Computed values

monoclinic AlGa₃Te₂Se₂ (space group Cm, #8) by DFT (LDA) (remark: doubtful: it includes the strain energy of another functional's geometry) => energy relative to the composition-weighted average of Al₂TeSe and Ga₂TeSe in their R3m forms -6.623 meV atom⁻¹